Q: What does RPBE//rev-vdW-DF2 give for the reaction Al(CH3)Cl2* → Al(CH3)Cl* + Cl* on Al-terminated Al3Ta(110) (remark: this method puts whole depositions too far uphill)?
A: The reaction energy for separately adsorbed reactants and products is 0.38 eV.

Task: estimate the r²SCAN result for C-doped InP (F-43m, 6.1×10²⁰ cm⁻³, 3.12% of P sites substituted) (neutral dopants in a periodic supercell, lattice constants fixed at the undoped r2SCAN+rVV10 values, without SOC) (remark: not checked against measurements).
Answer: impurity potential seen by holes 0.23 eV from EV at a crystal momentum transfer of 0.53 Å⁻¹ (rms matrix element × V_cell) 31 eV Å³

Task: estimate the HSE06 result for substitutional N on an O site with added H near the amorphous HfO2/amorphous InGaZn4O7 interface (within non-crystalline InGaZn4O7, 0.5 Å from interface no. 1) (remark: one site in one model).
Answer: net spin moment, q = 0 0.00 μ_B

Q: What does r2SCAN+rVV10//rev-vdW-DF2 give for the bond scission of adsorbed Ru(CH2CHCH2) that gives Ru(CH2CCH2)* and H* on ruthenium (0001) (remark: the same calculation in rev-vdW-DF2 missed its lab check)?
A: The ETS − EIS, with the adsorbed reactant as initial state is 0.53 eV.

Q: What does r2SCAN+rVV10 give for the reaction H* + H* → H2(g) (recombinative desorption) at two bonded surface atoms (Ga-H and N-H) on otherwise clean GaN(10-10), with one Al atom in the nearest like top site that isn't bonded to the site (1.32 nm² cell)?
A: The TS distance between the two H atoms that become bonded is 0.94 Å, the R(Ga-H) in the transition-state geometry, bond broken is 1.88 Å, the R(N-H) in the transition-state geometry, bond broken is 1.55 Å and the lower bound on ν_imag at the transition state is 1190 cm-1.

Q: What does r²SCAN give for O at an interstitial site in amorphous In-Ga-Zn oxide (In:Ga:Zn = 2:3:1 at. ratio) (at a site where it rests at charge 0 as a peroxide ion, with O bonded to Ga at 2.06 Å, Ga at 2.24 Å, In at 2.28 Å, and O bonded to In at 2.19 Å, In at 2.45 Å) (remark: a learned potential made the glass; not checked against measurements, and a related check on crystals missed; a single hole may be bound too weakly; one site in one model)?
A: The effective correlation energy U_eff is -0.44 eV.

Task: estimate the transition-state theory with Eckart tunneling on ωB97M-V//ωB97X-D3(BJ) result for the gas-phase reaction MoOF4 + Si(NH2)4 → Mo(NHSi(NH2)3)(OH)F4 (second reactant: a molecular model of an amino group; surface modeled: silicon nitride) (remark: not checked against measurements; another of the model's groups binds in the highest saddle, which may lie too low; part of the path wasn't followed, so the barrier may be higher).
Answer: log10 k at 100 °C (high-pressure limit, k in cm³ molecule⁻¹ s⁻¹) -28.8, log10 k at 200 °C (high-pressure limit, k in cm³ molecule⁻¹ s⁻¹) -26.1, log10 k at 300 °C (high-pressure limit, k in cm³ molecule⁻¹ s⁻¹) -24.4 and log10 k at 400 °C (high-pressure limit, k in cm³ molecule⁻¹ s⁻¹) -23.1

Q: What does CCSD(T)//ωB97X-D3(BJ) give for the reaction SiH3(OCH2CF3)(g) → SiH3(g) + OCH2CF3(g) (remark: not checked against measurements)?
A: The bond dissociation energy (BDE) at 0 K is 4.81 eV.

Task: estimate the HSE06 on r2SCAN geometries result for a Zn atom (neighbours O at 1.89, 2.00, 2.00 and 2.04 Å; H at 1.95 Å; nearest metal Zn at 2.96 Å; 1.95 Å from the defect) at interstitial H (charge 0; as H on metal; nearest metals Zn at 1.7 Å, Zn at 2.0 Å, In at 3.1 Å, Ga at 3.1 Å and Zn at 3.3 Å) in amorphous In-Ga-Zn oxide (In:Ga:Zn = 2:1:2) (remark: a learned potential made the glass; the structure isn't a minimum in HSE06; this form is never the stable one in HSE06).
Answer: s-projected atomic spin population (PAW sphere) -0.008 electrons, atomic p spin population (PAW sphere) -0.003 electrons and local d spin magnetization in the PAW sphere 0.035 electrons

Task: estimate the r²SCAN result for an O atom (bonded to 1 In, 1 Ga and 2 Zn; 3.53 Å from the defect) at interstitial H (charge -1; as H on metal; nearest metals Ga at 1.6 Å, Zn at 2.9 Å, Ga at 3.2 Å, In at 3.2 Å and Ga at 3.3 Å) in amorphous InGaZnO4 (remark: such values missed their lab check; a learned potential made the glass; usually not the lowest form at this charge).
Answer: C_Q(¹⁷O) -3.53 MHz and EFG tensor asymmetry 0.48

Task: estimate the rev-vdW-DF2 result for Cu_Zr in free-standing monolayer 1T-ZrS2 (remark: such values missed their lab check).
Answer: (0/1-) acceptor level above the valence band 0.37 eV, (0/1-) acceptor level below the conduction band 0.77 eV, ε(0/-1) − E_vac -6.22 eV, (1-/2-) double acceptor level above the valence band 1.13 eV, (1-/2-) double acceptor level below the conduction band 0.00 eV and ε(-1/-2) − E_vac -5.46 eV

Task: estimate the ωB97M-V//ωB97X-D3(BJ) result for gaseous W(CO)2(N2)⁻ (anion of: dicarbonyl(dinitrogen)tungsten).
Answer: lowest-energy spin multiplicity 2

Q: What does r2SCAN+rVV10 give for (1,3-cyclohexadiene)(p-cymene)ruthenium adsorbed on clean C54-TiSi2(001) surface (1.57 nm² supercell) (remark: not checked against measurements; the adsorbed molecule has a nearly broken bond; the slab has a lower form)?
A: The ΔE_ads for the molecularly adsorbed state (negative = stable) is -3.04 eV.

Task: estimate the PBE0-D3(BJ)//ωB97X-D3(BJ) result for the gas-phase dissociative electron attachment e⁻ + GeH2(vinyl) → GeH(vinyl) + H⁻ (remark: not checked against measurements).
Answer: thermochemical onset at 0 K 1.75 eV

Q: What does r²SCAN give for a vacancy of C in C (space group Fd-3m) (in its lowest form at each charge)?
A: The lowest of the three principal elastic dipole components, charge +1, Fermi level pinned to the VBM (positive = lattice dilation) is -0.7 eV, the intermediate principal value of the force dipole tensor (elastic dipole, positive for dilation of the crystal) in the +1 charge state, EF at the valence band top is -0.3 eV and the maximum eigenvalue of the elastic dipole tensor Pij for q = +1 and EF = E_VBM (positive = expansive) is 7.3 eV.

Q: What does r2SCAN+rVV10 give for the reaction Cl(g) → Cl(surface) on initially bare Ag(111), after adsorbing 6.9 Cl per nm² (0.86 nm² cell) (remark: this method missed its lab check)?
A: The avg. reaction energy, zero to current coverage is -3.14 eV.

Q: What does HSE06-D3(BJ)//r2SCAN+rVV10 give for the reaction [C4H4N]* + MoCl5 → Cl* + [C4H4N]MoCl4 at a full inhibitor layer of pyrrole (bound by pyrrole + OH* → C4H4N* + H2O; 2.7 per nm²), less one molecule per cell, on amorphous Al2O3 with 7.2 OH per nm² (1.11 nm² cell) (remark: not checked against measurements; in the adsorbed product the ligand only bridges to the surface; one patch of a glass that a learned potential made; the slab has a lower form)?
A: The reaction energy with the products still adsorbed, referenced to the separated reactants is -1.28 eV.

Q: What does harmonic transition-state theory on RPBE//rev-vdW-DF2 give for the reaction Ti(N(CH3)2)* + H* → Ti* + HN(CH3)2* on Si-terminated TiSi(210) (axes b < c < a) (remark: the saddle is only one stage's, and another may be higher; DFT didn't follow the whole path)?
A: The common logarithm of the rate constant of the forward reaction in s⁻¹ per site, at 200 °C and unit coverages is -3.3, the common logarithm of the rate constant of the forward reaction in s⁻¹ per site, at 300 °C and unit coverages is -0.6, the common logarithm of the rate constant of the forward reaction in s⁻¹ per site, at 400 °C and unit coverages is 1.4 and the log10 kb (s⁻¹ per site, unit coverages) at 300 °C is 4.0.

Q: What does LAK on r2SCAN geometries give for a Ga atom (bonded to 4 O; 3.54 Å from the defect) at an O vacancy (charge +2; the missing O was bonded to 3 In and 1 Ga; nearest metals Ga at 2.1 Å, In at 2.4 Å, In at 2.6 Å, Ga at 3.2 Å and In at 3.3 Å) in amorphous oxide of In and Ga in the atomic ratio 2:1 (remark: such values missed their lab check; a learned potential made the glass)?
A: The ⁷¹Ga quadrupole coupling C_Q (eQV_zz/h) is 22.1 MHz.

Task: estimate the ωB97X-D3(BJ) result for gaseous BCl(OMe) (name: chloro(methoxo)boron).
Answer: B–Cl distance 1.751 Å, B–O distance 1.328 Å and bond angle ∠(Cl–B–O) 122 °

Q: What does vdW-DF2 give for EtI adsorbed on Co(0001), with a full layer of H in fcc hollows (molecular adsorbate, areal density 1.19 nm⁻²) (remark: not checked against measurements)?
A: The adsorption energy E_ads (negative = exothermic) is -0.37 eV.

Q: What does B2GP-PLYP-D3(BJ)//ωB97X-D3(BJ) give for the reaction SiH(OH)3(g) → SiH(OH)2(g) + OH(g) (remark: not checked against measurements)?
A: The bond dissociation energy (BDE) at 0 K is 5.74 eV.

Task: estimate the harmonic transition-state theory on optB88-vdW//rev-vdW-DF2 result for the elementary step SiH2SiH2* → 2SiH2* on NiSi(111) (Ni/Si-terminated) (remark: the same calculation in rev-vdW-DF2 missed its lab check on barriers).
Answer: decadic logarithm of the forward rate coefficient in s⁻¹ at 200 °C 10.2, decadic logarithm of the forward rate coefficient in s⁻¹ at 300 °C 10.6, decadic logarithm of the forward rate coefficient in s⁻¹ at 400 °C 10.9 and log10 kb (s⁻¹ per site, unit coverages) at 300 °C 9.3

Task: estimate the r2SCAN+rVV10 result for the band of the Mo-N stretch of N bonded to C and Mo (mixed with the rock of CH3 bonded to C; C-N stretch of N bonded to C and Mo; one mode per cell) at the reacting site after the step O-H* + Mo(NtBu)2(NMe2)2 → O-Mo(NtBu)2(NMe2)* + HNMe2 on α-cristobalite SiO2(101) with a single-silanol density of 4.9 nm⁻² (cell area 1.6 nm²) (remark: such values missed their lab check in r2SCAN+rVV10; the product may have lower forms).
Answer: vibrational frequency in the harmonic approximation 1118 cm-1

Task: estimate the r²SCAN result for the (1 0 3) molybdenum disilicide surface (space group I4/mmm) (C11b-type, relaxed 1×1 slab of thickness 16.2 Å, cleaved between layers 2.00 Å apart, each surface terminated by Mo and Si, Mo site at a depth of 0.10 Å from the outermost atom) (remark: r2SCAN probably overstates the clean faces' magnetism).
Answer: vertical shift from the bulk lattice site (positive towards the vacuum) -0.09 Å, displacement parallel to the surface from the ideal bulk site 0.01 Å, net Bader charge 0.10 e and d_min(Mo-Si) 2.525 Å

Q: What does HSE06 give for Al on In's site with added H near the interface of amorphous HfO2 on amorphous In3GaZn2O8 (3.3 Å into the amorphous In3GaZn2O8 from interface 1) (remark: one site in one model; its depth differs with its charge)?
A: The net spin moment, q = +3 is 0.00 μ_B.

Q: What does r²SCAN give for lithium tantalate (space group R3c) (LiNbO3 prototype, [2-1-10] compression, all other stresses zero)?
A: The lateral strain ε_lat parallel to [01-10] at 12% axial shortening is 3.6 %, the lateral strain ε_lat parallel to [01-10] at 14% axial shortening is 4.7 %, the lateral strain ε_lat parallel to [01-10] at 15.4% axial shortening is 5.9 %, the lateral strain ε_lat parallel to [01-10] at 16% axial shortening is 6.4 %, the lateral strain ε_lat parallel to [01-10] at 17% axial shortening is 7.3 % and the lateral strain ε_lat parallel to [01-10] at 18% axial shortening is 8.6 %.

Q: What does transition-state theory on rev-vdW-DF2//r2SCAN+rVV10 give for the etch step (*Si)2(*SiH)Si(NH2) + H2O(g) → (*Si)2(*SiH)Si(OH) + NH3(g) (H2O replacing NH2) on (100)-oriented silicon (2×1 surface, 1 NH2 + 1 H on each dimer, all NH2 on one side of the dimer row) (1.18 nm² surface cell) (remark: r2SCAN+rVV10 missed its lab check on barriers)?
A: The log10(r/s⁻¹) for barrier crossing per vacant site from the gas at 1 Torr and 25 °C is -3.8, the log10(r/s⁻¹) for barrier crossing per vacant site from the gas at 1 Torr and 250 °C is -1.6, the log10(r/s⁻¹) for barrier crossing per vacant site from the gas at 1 Torr and 600 °C is -0.4, the common logarithm of the rate coefficient in s⁻¹ for crossing the barrier from the adsorbed state at 25 °C is -1.5, the common logarithm of the rate coefficient in s⁻¹ for crossing the barrier from the adsorbed state at 250 °C is 3.9 and the common logarithm of the rate coefficient in s⁻¹ for crossing the barrier from the adsorbed state at 600 °C is 6.7.

Task: estimate the r2SCAN+rVV10 on rescaled rev-vdW-DF2 geometries result for outward H diffusion at Cu(110) (1.8 H/nm², most stable site at 2.15–4.3 Å depth → most stable site at depth ≤ 2.15 Å).
Answer: overall energy barrier without zero-point correction 0.37 eV

Task: estimate the CCSD(T)//ωB97X-D3(BJ) result for the gas-phase dissociative electron attachment e⁻ + SiF2(OSiH3) → SiF(OSiH3)⁻ + F (remark: not checked against measurements).
Answer: thermochemical onset at 0 K 4.35 eV

Task: estimate the PBE0-D4//rev-vdW-DF2 result for solid Rh(C8H8)(C5H5) (C8H8 has SMILES C1=CC=CC=CC=C1) (hypothetical molecular crystal isostructural with its cobalt counterpart, space group P21/c, 4 formula units per primitive cell) (remark: the same calculation in rev-vdW-DF2 missed its lab check on differences between like compounds).
Answer: sublimation energy excluding zero-point and thermal contributions 95.1 kJ mol⁻¹, ΔH_subl at 298 K (est., static energy less 2RT) 90.1 kJ mol⁻¹ and D4 dispersion correction to the static sublimation energy 100.5 kJ mol⁻¹

Q: What does rev-vdW-DF2//r2SCAN+rVV10 give for the reaction Hf(OiPr)4 → Hf(OiPr)3* + OiPr* (Hf(OiPr)4 = tetraisopropoxohafnium) on clean molybdenum (110) surface (1.54 nm² supercell) (remark: not checked against measurements)?
A: The E(adsorbed products) − E(separated reactants), with the surface annealed is -3.45 eV.